Compound; Space group; System; Theory; Remark; Result
TaS2; P21/c, No. 14; -; DFT-r2SCAN; -; D(E) averaged from about 0.4 eV below to about 0.4 eV above EF 0.294 states/eV per atom
Bi3RuFe2O9; P-3m1; -; DFT-r2SCAN; -; "D(E) averaged from about 0.4 eV below to about 0.4 eV above EF 0.272 states/eV per atom; spin polarization around the Fermi energy -80.29 %; maximum local spin moment 3.803 Bohr magnetons"
VAg8; I4/mmm, No. 139; collinear AFM, moments changing sign from one (101) plane to the next; DFT-PBEsol; -; "D(E) averaged from about 0.4 eV below to about 0.4 eV above EF 0.580 states/eV per atom; maximum local spin moment 2.543 Bohr magnetons; energy relative to the ferromagnetically initialized configuration -50.04 meV per V atom"
NbW3S3Se5; P3m1, No. 156; (0001) plane strained biaxially by +1%; GFN1-xTB (tight binding); doubtful: it relaxed to a cell whose proportions differ from the given one's by over 8%; "D(E) averaged from about 0.4 eV below to about 0.4 eV above EF 0.358 states/eV per atom; strain-induced change in total energy 2.177 meV per atom; average in-plane stress (tensile positive) 1.891 GPa"
Fe5Si7; I4mm, No. 107; -3% (001) biaxial strain, out-of-plane dimension fixed; r2SCAN-L; -; "D(E) averaged from about 0.4 eV below to about 0.4 eV above EF 0.709 states/eV per atom; spin polarization around the Fermi energy -24.56 %; maximum local spin moment 0.508 Bohr magnetons"
Ru2TaVO8; Imm2, No. 44; +2.4% (010) biaxial strain, out-of-plane dimension fixed; DFT-PBEsol; -; "D(E) averaged from about 0.4 eV below to about 0.4 eV above EF 0.441 states/eV per atom; strain-induced change in total energy 22.97 meV per atom; average in-plane stress (tensile positive) 13.65 GPa"
RbCoGaF6; P-31m, No. 162; -; DFT-PBEsol; -; "D(E) averaged from about 0.4 eV below to about 0.4 eV above EF 0.464 states/eV per atom; spin polarization around the Fermi energy -88.99 %; maximum local spin moment 2.741 Bohr magnetons; relative energy vs. P312 ordering 94.33 meV per atom"
Ag2SnBiTe4; Imma, No. 74; Imma ordering, 62% unlike pairs; r2SCAN-L; -; D(E) averaged from about 0.4 eV below to about 0.4 eV above EF 0.413 states/eV per atom
ScFe6Ge4; R-3m, No. 166; 120° magnetic order; DFT (LDA); -; "D(E) averaged from about 0.4 eV below to about 0.4 eV above EF 1.451 states/eV per atom; maximum local spin moment 1.094 Bohr magnetons; energy referenced to the calculation started from parallel spins 126.9 meV per Fe atom"
V3Te2Se2; C2/m, No. 12; collinear AFM, moments changing sign from one (010) plane to the next; DFT-r2SCAN; -; "D(E) averaged from about 0.4 eV below to about 0.4 eV above EF 0.530 states/eV per atom; maximum local spin moment 2.165 Bohr magnetons; energy relative to the ferromagnetically initialized configuration 30.78 meV per V atom"
ScTi3N4; P63/mmc, No. 194; lattice fixed to that of YTi3N4; DFT-r2SCAN; -; "D(E) averaged from about 0.4 eV below to about 0.4 eV above EF 0.399 states/eV per atom; arithmetic mean of the Voigt and Reuss shear moduli 152.6 GPa; Hill Young's modulus EH 367.8 GPa; elastic modulus C11 427.4 GPa; elastic modulus C12 104.4 GPa; elastic modulus C13 89.18 GPa"
NbMoCo; P1; -; DFT-PBEsol; -; "D(E) averaged from about 0.4 eV below to about 0.4 eV above EF 1.066 states/eV per atom; relative energy vs. I4mm ordering 61.51 meV per atom"